Calculated properties

1. amorphous phase of As2Se3, reaction Se-Se + H2 → Se-H + H-Se of one molecule with one Se-Se bond, at one 2.36 Å bond picked as typical, with the attacked Se bonded to 1 Se and 1 As, and the leaving Se to 1 Se and 1 As at an angle of 97° to the bond, with the molecule beside it, before it reacts: r2SCAN+rVV10 (remark: a learned potential made the glass) distance from the attacked Se to the leaving Se 2.37 Å, distance from the attacked Se to the molecule's attacking H 3.21 Å, distance from the molecule's attacking H to the transferred H 0.75 Å, distance from the leaving Se to the transferred H 2.90 Å